crystal, symmetry, case, functional, remark, result
"amorphous multicomponent oxide with In, Ga and Zn cations in a mole ratio of 2:1:2", -, "In atom (bonded to 5 O; 3.82 Å from the defect) at interstitial H (charge -1; as a hydroxyl; nearest metals In at 2.6 Å, In at 2.6 Å, Zn at 2.7 Å, Zn at 2.8 Å and Zn at 3.0 Å)", r2SCAN, "such values missed their lab check, which had only other elements; a learned potential made the glass; it may ionize in a larger cell; metals trap two of the electrons, and in HSE06 such forms are almost never as stable as charge +1; includes a lasting rearrangement of the glass", quadrupole coupling C_Q of ¹¹⁵In 231 MHz; field-gradient asymmetry η 0.66
Ge–O bond cleavage in GeF3-OGe(OH)3 (a cluster model of GeO2) by HF in aqueous solution, -, "3 further explicit waters, etchant at 1 mol/L, associative path", ωB97M-V/SMD//B3LYP-D4, this method missed its lab check, electronic energy of the fourth transition state relative to the separated reactants (H transfer) -107.8 kJ/mol; electronic energy of the fourth intermediate relative to the separated reactants (adduct) -112.5 kJ/mol; electronic energy of the fifth transition state relative to the separated reactants (Ge-O breaks) -95.0 kJ/mol; electronic energy of the product complex relative to the separated reactants -131.8 kJ/mol
AlB2-type LuB2, -, -, RPBE + Boltzmann transport with electron-phonon scattering, the same calculation in r2SCAN missed its lab check on Hall coefficients for a constant mean free path, ordinary weak-field Hall coefficient at 295 K (negative if electron-like) (field along a) 0.488 ×10⁻¹⁰ m³/C; ordinary weak-field Hall coefficient at 295 K (negative if electron-like) (field along c) -0.421 ×10⁻¹⁰ m³/C; ordinary weak-field Hall coefficient at 295 K (negative if electron-like) (averaged over directions) 0.185 ×10⁻¹⁰ m³/C; phonon-limited Hall mobility at 295 K (from the means over directions) 1.8 cm²/(V s)
dissociative electron attachment to gas-phase ReOF4 yielding O⁻ and ReF4, -, -, ωB97M-V//ωB97X-D3(BJ), not checked against measurements, thermochemical threshold energy at 0 K 4.58 eV
polar orthorhombic (Pca21) ZrO2 with In on 12.5% of the cation sites and compensating vacancies on 3.12% of the O sites, -, "stress-free, one quasi-random Zr28In4O62 cell", r2SCAN+rVV10, -, mean static permittivity (at fixed strain) 25.5; static permittivity along the long axis a (at fixed strain) 21.1; static permittivity along b (at fixed strain) 24.9; static permittivity along the polar axis c (at fixed strain) 30.4
rhombohedral LaAlO3, "R-3c, No. 167", Cl(O), HSE06, a further charge may be stable; this method missed its lab check, highest stable charge 1 e; lowest stable charge 0.00 e
Na + La system (two neutral atoms in free space), -, "lowest electronic state found, relative to the separate atoms", scalar-relativistic CCSD(T), not checked against measurements, interaction energy (0.5 Å apart) 1149.7 eV; interaction energy (0.6 Å apart) 678.3 eV; interaction energy (0.7 Å apart) 412.5 eV; interaction energy (0.8 Å apart) 252.4 eV; interaction energy (0.9 Å apart) 159.7 eV; interaction energy (1 Å apart) 105.9 eV
the gas-phase dissociative electron attachment e⁻ + GaF3(C2H4) → GaF3⁻ + C2H4, -, -, B2GP-PLYP-D3(BJ)//ωB97X-D3(BJ), not checked against measurements, thermochemical threshold energy at 0 K -1.10 eV
"hydroxylated monoclinic HfO2(-111), with 2.3 terminal OH and 2.3 bridging OH per nm²", -, "reaction OH* + aniline → NHPh* + H2O (surface group's replacement), 1.31 nm² cell", rev-vdW-DF2//r2SCAN+rVV10, not checked against measurements; a higher saddle may lie on the way; the barrier may be largely the molecule's release from another site, "activation barrier (from the adsorbed state) 1.03 eV; transition-state energy (relative to the separated reactants) -0.35 eV; reverse barrier (from the adsorbed products) 0.42 eV; overall barrier (largest rise from any state to a later one, desorption included) 1.64 eV"
SiF2 adsorbed on Ti5Si3(0001) exposing both Si and Ti atoms, -, -, detailed balance with unit sticking on RPBE//rev-vdW-DF2, the same calculation in rev-vdW-DF2 missed its lab check on binding energies; the program warned about an electronic state, log10 of the desorption rate constant in s⁻¹ (200 °C) -2.4; log10 of the desorption rate constant in s⁻¹ (300 °C) 1.0; log10 of the desorption rate constant in s⁻¹ (400 °C) 3.4
CoSi2 (221), -, "fluorite structure, unreconstructed, terrace ending in a whole Si-Co-Si layer, vicinal to (111), lowest-energy edge termination in PBEsol at midway chemical potentials, whose least coordinated atom is Co with 6 neighbours, stoichiometric", PBEsol, not checked against measurements, work function 5.01 eV
the gas-phase reaction AlF3(OMe2) → AlF3 + Me2O, -, -, a collision-limit estimate on CCSD(T)//PBE0-D3(BJ), not checked against measurements, log10 of an upper bound on the high-pressure rate constant in s⁻¹ (200 °C) 1.1; log10 of an upper bound on the high-pressure rate constant in s⁻¹ (300 °C) 4.0; log10 of an upper bound on the high-pressure rate constant in s⁻¹ (400 °C) 6.0
gas-phase protolysis CoCp2 + N2H4 → Co(NH2NH)Cp + CpH, -, -, ωB97X-D3(BJ), -, reaction entropy at 298 K and 1 bar 21.9 J/(mol K); zero-point contribution to the reaction enthalpy 0.5 kJ/mol
the reactant complex of the gas-phase reaction MoOCl4 + B(OH)(OSiH3)2 → MoO(OB(OSiH3)2)Cl3 + HCl, -, singlet; second reactant: a molecular model of boron's hydroxyl; surface modeled: silica, r2SCAN-D4//ωB97X-D3(BJ), not checked against measurements, enthalpy at 298 K relative to the separated reactants -43.1 kJ/mol
interstitial O2 in amorphous In-Ga-O (In:Ga = 1:2), -, "at a site beside a void where it rests at charge 0 as a triplet O2 molecule, with O bonded to In at 2.61 Å, and O bonded to no metal", r2SCAN, "a learned potential made the glass; not checked against measurements, and a related check on crystals missed; one site in one model", effective correlation energy U 0.23 eV
"ZrO2:Er (Pca2₁, 6.25% cation-site substitution, 1.56% of O sites vacant for charge balance)", -, "(111) film at 0% biaxial strain, one quasi-random Zr30Er2O63 cell, single domain, axis 1 the long one and 3 along the polarization as counted from fluorite", r2SCAN, not checked against measurements, "piezoelectric constant d33,f of a clamped film (along its normal) -1.84 pm/V"
the Σ3 (55-7)/(-1-13)[1-10] asymmetric tilt grain boundary in fcc Au, -, -, r2SCAN, a lower structure may exist; may depend on the cell's size, "radius of the largest interstitial hole, to the nearest nucleus 2.21 Å"
tetragonal In, "I4/mmm, No. 139", "body-centred tetragonal structure, in tension along [110], other stresses relaxed", r2SCAN, "in r2SCAN the structure is unstable, or nearly so, even before it's strained; so low a stress is rough, and there may be a later peak; past the peak, where the crystal may have given way", true tensile stress (at 2.8% tensile strain) 0.23 GPa
"amorphous multicomponent oxide with In, Ga and Zn cations in a mole ratio of 1:1:2", -, "O atom (neighbours Zn at 1.92 Å (which has 4 O), Zn at 1.97 Å (6 O), In at 2.12 Å (5 O), Ga at 2.17 Å (6 O); 2.95 Å from the defect) at an O vacancy (charge 0; the missing O was bonded to 1 In, 1 Ga and 2 Zn; nearest metals Zn at 1.8 Å, Ga at 2.1 Å, In at 2.5 Å, Zn at 2.6 Å and Zn at 2.9 Å), 1 eV broadening, energy scale calibrated to ZnO's measured peak", r2SCAN with half a core hole, such values missed their lab check; a learned potential made the glass, onset of the O K-edge absorption (where the cross-section reaches 0.25 Mb) 531.20 eV; centroid of the O K-edge absorption (over 528 to 548 eV) 538.89 eV; peak energy of the O K-edge absorption (1st of 3 peaks) 535.3 eV; peak energy of the O K-edge absorption (2nd of 3 peaks) 538.4 eV; peak energy of the O K-edge absorption (3rd of 3 peaks) 546.5 eV
the reaction cyclo[CCH(O)CH2CH2CHCHCH2CH2]* → cyclo[CCH(O)CH2CH2CCHCH2CH2]* + H* on Ir(111), -, -, RPBE//rev-vdW-DF2, not checked against measurements, reaction energy (each species adsorbed separately) -0.51 eV
bimolecular gas-phase exchange RhF6 + BH3 → RhHF5 + BH2F, -, -, ωB97M-V//ωB97X-D3(BJ), "not checked against measurements; a species has a lower, rearranged form", reaction enthalpy at 298 K -222.8 kJ/mol; Gibbs energy of reaction at 100 °C and 1 bar -243.3 kJ/mol; Gibbs energy of reaction at 200 °C and 1 bar -248.3 kJ/mol; Gibbs energy of reaction at 300 °C and 1 bar -253.2 kJ/mol; Gibbs energy of reaction at 400 °C and 1 bar -258.0 kJ/mol
F replacing O in the TiN(001)/m-HfO2(010)/TiN(001) stack with 3.7 additional O per square nanometre, -, "2.0 Å from the electrode's outer plane at interface 1, at a site bonded to 2 Hf + 1 Ti, 9.4×10¹³ per cm²", PBEsol, one site in one model; not checked against measurements, formation energy at the electrode's Fermi level (against F2 molecules and O2 molecules) -0.26 eV
V_O defect in the interface region of Al2O3 on GaN(0001), -, "1.1 Å into the amorphous Al2O3 from interface 2, the N face, (000-1), of GaN against Al2O3, at a site bonded to 3 Al, Fermi level at the VBM of GaN, against O2 molecules", r2SCAN, one site in one model; a nearby site is lower; a lower state of another sort isn't counted; a lower structure may be missing; not checked against measurements, formation energy (charge +2) 4.63 eV
CH3C(C)O* → CH3CO* + C* on Rh(111), -, -, rev-vdW-DF2, not checked against measurements, reaction energy (each species adsorbed separately) -0.11 eV